V6RhPt [Pm-3, #200], Rh-site Pd, 1 out of 4
functional: HISS
DOS within ~0.4 eV of E_F: 0.650 states/eV per atom

ordered Mo0.375W0.625N [C2/m, #12]
functional: r²SCAN+D3(BJ)-ATM
DOS within ~0.4 eV of E_F: 0.332 states/eV per atom

BaMgAl2Si [Imm2], neutral Mg-on-Al antisite (4-fold site), 25-atom cell
functional: HISS
DOS within ~0.4 eV of E_F: 0.209 states/eV per atom

W2MoReS8 [Imm2, #44]
functional: GFN1-xTB (tight binding)
DOS within ~0.4 eV of E_F: 0.223 states/eV per atom

Sc3CoAu2 [P4/mmm, #123]
functional: AM05
DOS within ~0.4 eV of E_F: 0.806 states/eV per atom
spin polarization near the Fermi level: -1.05 %
maximum atom-resolved spin moment: 0.231 μB

Hf2CrIn [P4/mmm], neutral O interstitial, 32-atom cell
functional: HSE06 hybrid DFT
DOS within ~0.4 eV of E_F: 0.406 states/eV per atom

Zr2NbCN2 [I4/mmm]
functional: r2SCAN meta-GGA
DOS within ~0.4 eV of E_F: 0.302 states/eV per atom

hexagonal Laves phase YbOs2, Yb-site Sr, 1 out of 12
functional: r²SCAN+SOC
DOS within ~0.4 eV of E_F: 2.982 states/eV per atom

TaVCo [P4/nbm, #125]
functional: r2SCAN meta-GGA
DOS within ~0.4 eV of E_F: 1.021 states/eV per atom

Cu3SbSe4 [I-42m, #121], Sb-site Sc, 1 out of 4
functional: DFT (PBEsol)
DOS within ~0.4 eV of E_F: 0.468 states/eV per atom

TaNb6C3N4 [Cm, #8], N-site Cl (site 4 of 4), 1 out of 12
functional: vdW-DF-cx
DOS within ~0.4 eV of E_F: 0.435 states/eV per atom

Ta3W4 [I4/mmm, #139]
functional: OFR2
DOS within ~0.4 eV of E_F: 0.616 states/eV per atom

ordered SrMg0.8Zn0.2 [P4/mmm, #123], Zn-site Ga, 1 out of 4
functional: HSE06 hybrid DFT
DOS within ~0.4 eV of E_F: 0.718 states/eV per atom

Ca2Pt3Cu [R-3m, #166], neutral antisite Pt on the Cu sublattice, supercell of 24 atoms
functional: r2SCAN meta-GGA
DOS within ~0.4 eV of E_F: 0.506 states/eV per atom

TaCo4Cu [F-43m], Fe substituting for Cu, 1 in 4
functional: DFT (PBEsol)
DOS within ~0.4 eV of E_F: 1.262 states/eV per atom
spin polarization near the Fermi level: -46.91 %
total spin magnetic moment of the cell: 14.27 μB
maximum atom-resolved spin moment: 2.682 μB

La8RuIrPt2 [P2/m, #10]
functional: HSE03
DOS within ~0.4 eV of E_F: 0.821 states/eV per atom

calcium iridate [P6_322, #182], Ir-site Sb, 1 out of 6
functional: DFT (PBEsol)
DOS within ~0.4 eV of E_F: 0.379 states/eV per atom

Ca6YSe8 [I4/mmm]
functional: r2SCAN meta-GGA
DOS within ~0.4 eV of E_F: 0.400 states/eV per atom

CV2 [Pbcn, #60]
functional: DFT (PBEsol)
DOS within ~0.4 eV of E_F: 0.658 states/eV per atom

HfNb4MoN6 [R3]
functional: r²SCAN+SOC
DOS within ~0.4 eV of E_F: 0.181 states/eV per atom

Fe7Ga [I4/mmm, #139]
functional: DFT (PBEsol)
DOS within ~0.4 eV of E_F: 0.933 states/eV per atom
spin polarization near the Fermi level: 2.87 %
maximum atom-resolved spin moment: 2.335 μB

TiZr8 [P6/mmm, #191]
functional: HSE06 hybrid DFT
DOS within ~0.4 eV of E_F: 0.721 states/eV per atom

PdAu2In [I-4m2, #119]
functional: BLYP
DOS within ~0.4 eV of E_F: 0.340 states/eV per atom

Sr2CaRuO6 [P2_1/c, #14], Ru-site Bi, 1 out of 4
functional: GAM
DOS within ~0.4 eV of E_F: 0.305 states/eV per atom
spin polarization near the Fermi level: 84.63 %
total spin magnetic moment of the cell: 5 μB
maximum atom-resolved spin moment: 1.174 μB

Ir4Ag3 [Fmmm, #69]
functional: r²SCAN+SOC
DOS within ~0.4 eV of E_F: 0.696 states/eV per atom

Sc2Cu3Al [P6_3/mmc, #194], neutral Al-site vacancy, supercell of 36 atoms
functional: r2SCAN meta-GGA
remark: doubtful: the average over energy may be far from the value at the Fermi level itself, and can even change the other way
DOS within ~0.4 eV of E_F: 0.695 states/eV per atom

Sc4IrNi2Zn [R-3m], neutral Zn-on-Ir antisite, 32-atom cell
functional: WC
DOS within ~0.4 eV of E_F: 0.701 states/eV per atom

pentatungsten trisilicide [C2/c, #15], W-site Hf (15-fold site), 1 out of 20
functional: MS-B86bl
DOS within ~0.4 eV of E_F: 0.510 states/eV per atom

La3Zn8GaIn3 [P-1, #2], intermediate defect pair
functional: SOGGA
DOS within ~0.4 eV of E_F: 0.426 states/eV per atom

L12 AuCu3 [Pm-3m], Ga substituting for Au, 1 in 8
functional: DFT-LDA
DOS within ~0.4 eV of E_F: 0.303 states/eV per atom

SrNiCuZn [R3m, #160], Ni-site Mn, 1 out of 8
functional: WC
DOS within ~0.4 eV of E_F: 0.540 states/eV per atom
spin polarization near the Fermi level: -5.91 %
total spin magnetic moment of the cell: 3.801 μB
maximum atom-resolved spin moment: 3.653 μB

Hf3Rh4Ni [P4/mmm, #123]
functional: AM05
DOS within ~0.4 eV of E_F: 0.685 states/eV per atom